amorphous In-Ga-Zn-O (In:Ga:Zn = 1:2:1), O atom (bonded to 2 Ga and 1 Zn; 2.90 Å from the defect) at an O vacancy holding one H (charge +1; as H on metal; the missing O was bonded to 2 In and 1 Ga; nearest metals Ga at 1.9 Å, In at 2.3 Å, In at 2.3 Å, Zn at 3.0 Å and In at 3.7 Å) by HSE06 on r2SCAN geometries (remark: such values missed their lab check; a learned potential made the glass) -> ¹⁷O QCC (C_Q) -5.03 MHz
amorphous In-Ga-Zn-O (In:Ga:Zn = 1:1:2), O atom (bonded to 1 In and 3 Zn; 3.83 Å from the defect) at interstitial H (charge -1; as a hydroxyl; nearest metals Zn at 2.5 Å, Zn at 2.6 Å, Ga at 2.7 Å, In at 2.9 Å and Zn at 3.0 Å) by LAK on r2SCAN geometries (remark: such values missed their lab check; a learned potential made the glass; metals trap two of the electrons, and in HSE06 such forms are almost never as stable as charge +1; includes a lasting rearrangement of the glass) -> ¹⁷O QCC (C_Q) 2.08 MHz
amorphous In-Zn oxide (In:Zn = 5:1), O atom (bonded to 3 In at 2.10 to 2.13 Å), defect-free, quenched sample 6 by LAK on r2SCAN geometries (remark: such values missed their lab check; a learned potential made the glass) -> ¹⁷O QCC (C_Q) 4.01 MHz
amorphous In-Zn oxide (In:Zn = 1:2), O atom (bonded to 2 In and 2 Zn; 2.92 Å from the defect) at an O vacancy holding one H (charge +1; as H on metal; the missing O was bonded to 1 In and 3 Zn; nearest metals Zn at 1.7 Å, Zn at 2.0 Å, Zn at 2.3 Å, In at 2.8 Å and In at 3.1 Å) by DFT-r2SCAN (remark: such values missed their lab check; a learned potential made the glass; includes a lasting rearrangement of the glass; the sign means little, as η is near 1) -> ¹⁷O QCC (C_Q) 2.75 MHz, asymmetry parameter η of the electric field gradient tensor 0.95
amorphous In-Ga mixed oxide with a molar In-to-Ga ratio of 1:2, O atom (neighbours Ga at 1.83 Å (which has 4 O), In at 2.12 Å (5 O), In at 2.17 Å (5 O); 2.51 Å from the defect) at an O vacancy holding one H (charge +1; as H on metal; the missing O was bonded to 2 In and 1 Ga; nearest metals Ga at 1.7 Å, In at 2.1 Å, In at 2.3 Å, Ga at 3.4 Å and Ga at 3.5 Å) by HSE06 on r2SCAN geometries (remark: such values missed their lab check; a learned potential made the glass) -> ¹⁷O QCC (C_Q) 6.52 MHz, asymmetry parameter η of the electric field gradient tensor 0.21
amorphous Ga-Zn mixed oxide with a molar Ga-to-Zn ratio of 1:2, O atom (bonded to 1 Ga and 3 Zn; 2.99 Å from the defect) at interstitial H (charge +1; as a hydroxyl; nearest metals Ga at 2.4 Å, Zn at 2.5 Å, Zn at 2.6 Å, Zn at 2.8 Å and Ga at 2.9 Å) by DFT-r2SCAN (remark: such values missed their lab check; a learned potential made the glass; includes a lasting rearrangement of the glass) -> ¹⁷O QCC (C_Q) -2.19 MHz, asymmetry parameter η of the electric field gradient tensor 0.79
amorphous In-Ga mixed oxide with a molar In-to-Ga ratio of 2:1, O atom (of a hydroxyl; neighbours In at 2.17 Å (which has 6 O), In at 2.20 Å (6 O), In at 2.44 Å (6 O); H at 1.020 Å; 1.02 Å from the defect) at interstitial H (charge +1; as a hydroxyl; nearest metals In at 2.5 Å, In at 2.6 Å, In at 2.8 Å, Ga at 2.8 Å and In at 3.1 Å) by LAK on r2SCAN geometries (remark: such values missed their lab check; a learned potential made the glass) -> ¹⁷O QCC (C_Q) -3.43 MHz, asymmetry parameter η of the electric field gradient tensor 0.33
amorphous In-Ga mixed oxide with a molar In-to-Ga ratio of 1:1, O atom (bonded to 2 In and 2 Ga; to 2 In and 1 Ga without the defect; 3.39 Å from the defect) at an O vacancy (charge +2; the missing O was bonded to 1 In and 2 Ga; nearest metals Ga at 1.8 Å, In at 1.9 Å, Ga at 2.9 Å, Ga at 3.2 Å and In at 3.7 Å) by LAK on r2SCAN geometries (remark: such values missed their lab check; a learned potential made the glass) -> ¹⁷O QCC (C_Q) 2.61 MHz
amorphous In-Ga-Zn oxide (In:Ga:Zn = 2:1:2), O atom (bonded to 1 Ga and 2 Zn at 1.80 to 1.95 Å), defect-free, quenched sample 6 by r2SCAN with semicore states (remark: such values missed their lab check; a learned potential made the glass; the sign means little, as η is near 1) -> ¹⁷O QCC (C_Q) 3.69 MHz
amorphous In-Ga oxide (In:Ga = 1:5), O atom (bonded to 2 Ga at 1.82 Å), defect-free, quenched sample 4 by r2SCAN with semicore states (remark: such values missed their lab check; a learned potential made the glass) -> ¹⁷O QCC (C_Q) -6.41 MHz
amorphous In-Ga-Zn-O (In:Ga:Zn = 3:1:1), O atom (bonded to 1 In, 1 Ga and 2 Zn; 2.56 Å from the defect) at an O vacancy holding one H (charge -1; as H on metal; the missing O was bonded to 2 In and 2 Zn; nearest metals Zn at 1.9 Å, In at 2.2 Å, In at 2.3 Å, Zn at 2.3 Å and Zn at 3.0 Å) by HSE06 on r2SCAN geometries (remark: such values missed their lab check; a learned potential made the glass; it may ionize in a larger cell; metals trap two of the electrons, and in HSE06 such forms are almost never as stable as charge +1) -> ¹⁷O QCC (C_Q) 3.02 MHz
amorphous Ga-Zn mixed oxide with a molar Ga-to-Zn ratio of 1:1, O atom (neighbours Ga at 1.86 Å (which has 4 O), Ga at 1.93 Å (4 O), Ga at 1.97 Å (4 O); 1.86 Å from the defect) at an O vacancy (charge +2; the missing O was bonded to 2 Ga and 1 Zn; nearest metals Ga at 2.0 Å, Ga at 2.4 Å, Zn at 2.7 Å, Ga at 3.5 Å and Ga at 3.7 Å) by LAK on r2SCAN geometries (remark: such values missed their lab check; a learned potential made the glass) -> ¹⁷O QCC (C_Q) 5.64 MHz, asymmetry parameter η of the electric field gradient tensor 0.02
amorphous In-Ga-Zn-O (In:Ga:Zn = 1:1:4), O atom (bonded to 1 In, 1 Ga and 1 Zn; 3.18 Å from the defect) at an O vacancy (charge 0; the missing O was bonded to 4 Zn; nearest metals Zn at 1.6 Å, Zn at 1.7 Å, Zn at 1.8 Å, Zn at 1.8 Å and Ga at 3.5 Å) by HSE06 on r2SCAN geometries (remark: such values missed their lab check; a learned potential made the glass) -> ¹⁷O QCC (C_Q) 6.10 MHz
amorphous In-Ga-Zn-O (In:Ga:Zn = 4:1:1), O atom (bonded to 2 In and 1 Zn at 1.88 to 2.10 Å), pristine, quenched model 5 by LAK on r2SCAN geometries (remark: such values missed their lab check; a learned potential made the glass) -> ¹⁷O QCC (C_Q) 5.67 MHz
amorphous In-Ga-Zn-O (In:Ga:Zn = 1:4:1), O atom (bonded to 2 Ga and 1 Zn; 3.15 Å from the defect) at an O vacancy with one H 2.5 Å away (charge +1; as H on metal; the missing O was bonded to 3 Ga; the metals nearest to the vacant site are Ga at 1.8 Å, Ga at 2.2 Å, Ga at 2.3 Å, Zn at 2.8 Å and Ga at 3.1 Å) by DFT-r2SCAN (remark: such values missed their lab check; a learned potential made the glass) -> ¹⁷O QCC (C_Q) 5.10 MHz, asymmetry parameter η of the electric field gradient tensor 0.78
amorphous In-Ga mixed oxide with a molar In-to-Ga ratio of 3:1, O atom (bonded to 3 In and 1 Ga at 1.95 to 2.24 Å), pristine, quenched model 7 by r2SCAN with semicore states (remark: such values missed their lab check; a learned potential made the glass) -> ¹⁷O QCC (C_Q) 2.20 MHz
amorphous In-Zn mixed oxide with a molar In-to-Zn ratio of 1:1, O atom (bonded to 2 In and 2 Zn; 2.57 Å from the defect) at interstitial H (charge -1; as H on metal; nearest metals In at 1.9 Å, In at 2.0 Å, In at 2.6 Å, In at 3.2 Å and In at 3.5 Å) by HSE06 on r2SCAN geometries (remark: such values missed their lab check; a learned potential made the glass; usually not the lowest form at this charge) -> ¹⁷O QCC (C_Q) 2.99 MHz
amorphous In-Ga-Zn-O (In:Ga:Zn = 1:3:6), O atom (bonded to 3 In and 1 Zn at 2.08 to 2.24 Å), pristine, quenched model 7 by r2SCAN with semicore states (remark: such values missed their lab check; a learned potential made the glass) -> ¹⁷O QCC (C_Q) -3.02 MHz
am-In2O3, O atom (bonded to 3 In; 3.54 Å from the defect) at an O vacancy (charge 0; the missing O was bonded to 4 In; nearest metals In at 1.8 Å, In at 1.9 Å, In at 2.2 Å, In at 2.9 Å and In at 3.5 Å) by HSE06 on r2SCAN geometries (remark: such values missed their lab check; a learned potential made the glass; it may ionize in a larger cell) -> ¹⁷O QCC (C_Q) 5.27 MHz
am-Ga2O3, O atom (bonded to 3 Ga; 3.36 Å from the defect) at interstitial H (charge -1; as H on metal; nearest metals Ga at 1.6 Å, Ga at 1.8 Å, Ga at 3.3 Å, Ga at 3.3 Å and Ga at 3.4 Å) by DFT-r2SCAN (remark: such values missed their lab check; a learned potential made the glass; usually not the lowest form at this charge) -> ¹⁷O QCC (C_Q) -4.91 MHz, asymmetry parameter η of the electric field gradient tensor 0.89
amorphous In-Ga-Zn-O (In:Ga:Zn = 10:1:1), O atom (bonded to 2 In, 1 Ga and 1 Zn at 1.87 to 2.18 Å), pristine, quenched model 5 by LAK on r2SCAN geometries (remark: such values missed their lab check; a learned potential made the glass) -> ¹⁷O QCC (C_Q) 2.96 MHz
amorphous In-Ga-Zn-O (In:Ga:Zn = 2:3:1), O atom (bonded to 2 Ga and 1 Zn; 2.89 Å from the defect) at an O vacancy (charge 0; the missing O was bonded to 2 Ga and 1 Zn; nearest metals Ga at 1.6 Å, Ga at 1.7 Å, Zn at 2.7 Å, Ga at 3.4 Å and Zn at 3.5 Å) by DFT-r2SCAN (remark: such values missed their lab check; a learned potential made the glass) -> ¹⁷O QCC (C_Q) 6.05 MHz, asymmetry parameter η of the electric field gradient tensor 0.69
amorphous InGaZnO4, O atom (neighbours Ga at 1.84 Å (which has 4 O), Zn at 1.93 Å (4 O), Zn at 2.04 Å (4 O); 2.97 Å from the defect) at an O vacancy holding one H (charge -1; as H on metal; the missing O was bonded to 1 Ga and 3 Zn; nearest metals Zn at 1.6 Å, Zn at 1.8 Å, Ga at 1.9 Å, Zn at 2.0 Å and In at 3.4 Å) by DFT-r2SCAN (remark: such values missed their lab check; a learned potential made the glass; metals trap two of the electrons, and in HSE06 such forms are almost never as stable as charge +1; the sign means little, as η is near 1) -> ¹⁷O QCC (C_Q) -3.73 MHz, asymmetry parameter η of the electric field gradient tensor 0.94
amorphous Ga-Zn mixed oxide with a molar Ga-to-Zn ratio of 2:1, O atom (bonded to 2 Ga and 1 Zn; 3.99 Å from the defect) at interstitial H (charge -1; as a hydroxyl; nearest metals Ga at 2.5 Å, Ga at 2.5 Å, Ga at 2.6 Å, Ga at 3.0 Å and Ga at 3.1 Å) by LAK on r2SCAN geometries (remark: such values missed their lab check; a learned potential made the glass; metals trap two of the electrons; includes a lasting rearrangement of the glass) -> ¹⁷O QCC (C_Q) 4.54 MHz